When an isolated slab with 7 metal-atom layers built from bulk ferroelectric Pca21 ZrO2 in the (011) orientation (polar axis c, bare) is calculated with r2SCAN+rVV10 (remark: not checked against measurements; includes the effect of the field from its faces' net charge; it may have no barrier to the lower form; only metastable), the surface excess energy per unit area relative to the parent crystal, averaged over both sides is 1.950 J m-2, the energy with respect to the bulk monoclinic (P21/c) phase is 692.6 meV per cation and the excess energy over the most stable geometry identified for the same slab is 59 meV per cation.
We ran r2SCAN+rVV10 on a t-Hf0.5Zr0.5O2 (001) slab in vacuum (P42/nmc, 6 cation layers) (indexed on a 3.6 × 3.6 × 5.2 Å cell, Hf and Zr in alternate planes, with 3 H2O taken up on each face per 26 Å² cell) (remark: not checked against measurements; the film left that phase as it relaxed, and what it became depends on the search) and found that its surface excess energy per unit area relative to the parent crystal and gaseous H2O at 0 K, averaged over both sides is -0.662 J m-2 and its relative energy ΔE taking the bulk m-phase (P21/c) and isolated H2O at 0 K as zero is -82.1 meV per cation.
We ran PBEsol on r2SCAN+rVV10 geometries on an isolated slab with 8 metal-atom layers built from bulk ferroelectric Pca21 HfO2 in the (011) orientation (polar axis c, 1×2 cell, with 3 × (F⁻ added on the positive face and O replaced by F on the negative face) per 74 Å² cell) (remark: not checked against measurements; includes the effect of the field from its faces' net charge; it may have no barrier to the lower form; only metastable) and found that its surface excess energy per unit area, averaged over the top and bottom surfaces and referenced to the crystal and free HF and H2O at 0 K is 0.741 J m-2 and its excess energy over the bulk monoclinic (P21/c) polymorph and free HF and H2O molecules at 0 K is 274.7 meV per cation.